- tetragonal Rb2ZnSiSe4 (I-42m, No. 121): r2SCAN+rVV10 V/N 27.2 Å^3/atom
- orthorhombic RuSiAsP (Pmc2_1, No. 26): r2SCAN meta-GGA V/N 16.4 Å^3/atom
- tetragonal Ba4BiSc2O6 (I4/mmm, No. 139): r2SCAN meta-GGA V/N 20.1 Å^3/atom
- monoclinic Ca7Ag16PdTe16 (C2/m, No. 12): HSEsol V/N 26.2 Å^3/atom
- rhombohedral Y2RuIr3 (R-3m, No. 166): r2SCAN meta-GGA V/N 17.8 Å^3/atom
- TaNi5Te2 (I4/mmm): r2SCAN meta-GGA V/N 16.9 Å^3/atom
- TlLaO3 (P3m1): r2SCAN meta-GGA V/N 15.2 Å^3/atom
- Cd2SnGeN4 (Pmn21): r2SCAN meta-GGA V/N 14.3 Å^3/atom
- Ir10Cu2Au18Be10Al5 (I4/m): r2SCAN meta-GGA V/N 13.8 Å^3/atom
- monoclinic Ba2Ti3O8 (C2/m, No. 12): r2SCAN meta-GGA V/N 14.4 Å^3/atom
- TiMoGa6 (I41/amd): r2SCAN meta-GGA V/N 15.1 Å^3/atom
- NaPtGa2 (Pnma): r2SCAN+rVV10 V/N 17.9 Å^3/atom
- triclinic LaMn2AuTe2O12 (P-1, No. 2): r2SCAN+U V/N 12.9 Å^3/atom
- trigonal Pt8Ag (P-31m, No. 162): r2SCAN meta-GGA V/N 15.4 Å^3/atom
- monoclinic Pb11In6SnTe12I6 (Cm, No. 8): r2SCAN+rVV10 V/N 34.4 Å^3/atom
- tetragonal Ba2YTaO6 (I4/m, No. 87): r2SCAN meta-GGA V/N 15.1 Å^3/atom
- rhombohedral Ir3Te8 (R-3, No. 148): r2SCAN meta-GGA V/N 25.0 Å^3/atom
- trigonal Ta2Cu2CS2 (P-3m1, No. 164): r2SCAN meta-GGA V/N 14.2 Å^3/atom
- triclinic Cu12SnSi5O18 (P1, No. 1): B3LYP V/N 13.9 Å^3/atom
- orthorhombic Co8Ge (Pmmn, No. 59): r2SCAN meta-GGA V/N 11.2 Å^3/atom
- triclinic ordered W0.75Mo0.25Te3O12 (P-1, No. 2): r2SCANh V/N 11.7 Å^3/atom
- tetragonal Zr3Si2As4 (P4/nmm, No. 129): r2SCAN meta-GGA V/N 18.5 Å^3/atom
- monoclinic Si33C31 (Pm, No. 6): r2SCAN meta-GGA V/N 10.6 Å^3/atom
- tetragonal Ta2Co2GaSb (I-42d, No. 122): r2SCAN+rVV10 V/N 16.1 Å^3/atom
- cubic Mg2Sn3O8 (P4_332, No. 212): r2SCAN meta-GGA V/N 12.7 Å^3/atom
- monoclinic YIr2O6 (C2/m, No. 12): r2SCAN meta-GGA V/N 12.4 Å^3/atom
- monoclinic LiPr2TaO6 (P2_1/c, No. 14): r2SCAN meta-GGA V/N 12.7 Å^3/atom
- monoclinic BaCeTiN3 (P2_1/c, No. 14): r2SCAN meta-GGA V/N 17.4 Å^3/atom
- trigonal Ge11MoTe8Se4 (P3m1, No. 156): r2SCAN+rVV10 V/N 25.1 Å^3/atom
- stannite Cu2ZnGeS4: B3LYP V/N 19.8 Å^3/atom
- orthorhombic HgMo2O7 (Cmc2_1, No. 36): r2SCAN+D4 V/N 12.6 Å^3/atom
- orthorhombic AlOF (Pnma, No. 62): r2SCAN+rVV10 V/N 10.0 Å^3/atom